First-principles data

According to AM05, HfWN<sub>2</sub> (space group No. 187) has a density of states within about 0.4 eV of the Fermi energy of 0.410 states/eV per atom. At the DFT-PBEsol level, Ag<sub>5</sub>Cu<sub>3</sub> (space group No. 123) (+1.5% uniaxial strain along [110]) shows a calculated energy band gap of 0.00 eV. At the DFT-PBEsol level, SnGe4C (space group I-4m2) (at 3 GPa) shows a volume per atom of 19.7 Å^3/atom. According to SG4, Ca<sub>2</sub>PtO<sub>4</sub> (space group No. 65) has an orientationally averaged effective hole mass (harmonic average) of 1.684 mₑ. At the DFT-r2SCAN level, Zr<sub>2</sub>Ti<sub>3</sub>VO<sub>2</sub> (space group No. 44) (-2.4% uniaxial strain along [010]) shows a volume per atom of 14.2 Å^3/atom. According to PET-MAD-S 1.6 (machine-learned potential), CsYO<sub>2</sub> (space group No. 166) has a volume per atom of 18.6 Å^3/atom. At the DFT-r2SCAN level, YScV<sub>2</sub>O<sub>8</sub> (space group No. 82) shows an a-axis lattice constant of 4.941 Å, a unit-cell parameter c of 10.91 Å, a density of 4.533 g/cc and an average nearest-neighbor distance of 1.816 Å. At the r2SCAN+rVV10 level, Zn<sub>2</sub>HfO<sub>4</sub> (space group No. 227) shows an E<sub>f</sub> of -2.43 eV per atom. At the HISS level, In<sub>4</sub>GaAs<sub>2</sub>P<sub>3</sub> (space group No. 160) shows a calculated energy band gap of 1.10 eV. According to WC, Sr<sub>3</sub>PdAl<sub>3</sub>Ge<sub>2</sub> (space group No. 189) (on the lattice of Ca3PdAl3Ge2) has a calculated energy band gap of 0.00 eV. According to evGW0@r2SCAN, CaGa2P2O7 (space group R32) has a calculated E<sub>g</sub>^dir of 6.488 eV. According to DFT-r2SCAN, SrLi<sub>2</sub>GeS<sub>2</sub>Se<sub>2</sub> (space group No. 5) (+2% biaxial strain in the (001) plane) has a static ε<sub>r</sub> of 10.2. According to DFT (LDA), CsH<sub>2</sub>N (space group No. 8) (+2% biaxial strain in the (100) plane) has a volume per atom of 17.0 Å^3/atom. According to DFT-r2SCAN, SrLu2Se4 (space group Fd-3m) has a wavenumber of the lowest-lying optical phonon at the Brillouin zone centre (negative if imaginary) of 44.44 cm-1, a one-third of the trace of the high-frequency dielectric tensor of 5.114, a zero-frequency electronic refractive index (directional average) of 2.261 and an optical anisotropy Δn (n<sub>e</sub> − n<sub>o</sub>) of 0.000. At the DFT-HSE06 level, ScCuNiSn (space group No. 216) shows an E<sub>f</sub> of -0.55 eV per atom. At the DFT-PBEsol level, CGe<sub>3</sub>Si (space group No. 44) shows a wavenumber of the lowest-lying optical phonon at the Brillouin zone centre (negative if imaginary) of 64.18 cm-1. At the MS2 level, hcp rubidium (remark: doubtful: it includes the strain energy of another functional's geometry) shows a ΔE vs. BCC of 2.60 meV per atom. At the RPA@r2SCAN level, Li<sub>2</sub>GaScO<sub>4</sub> (space group No. 82) shows an E<sub>f</sub> of -2.64 eV per atom. At the PET-OMAD-S (machine-learned potential) level, ZnInPS (space group R3m) (remark: without LO-TO splitting) shows a highest-frequency Γ mode without LO–TO splitting of 339 cm-1. At the DFT-PBEsol level, ZrSi<sub>2</sub>C<sub>3</sub> (space group No. 44) shows a bulk modulus B<sub>0</sub> of 187 GPa. At the DD-PBE0 level, Na<sub>2</sub>LaO<sub>6</sub>I (space group No. 148) shows a calculated energy band gap of 5.77 eV. At the DFT-PBEsol level, IrAl5 (space group Pmmm) shows a volume per atom of 15.0 Å^3/atom. At the DFT-PBEsol level, TiWCN (space group No. 38) shows a calculated energy band gap of 0.00 eV. At the DSH level, CsRb<sub>2</sub>KS<sub>2</sub> (space group No. 115) (+3.6% uniaxial strain along [100], other dimensions held) shows a calculated energy band gap of 4.29 eV.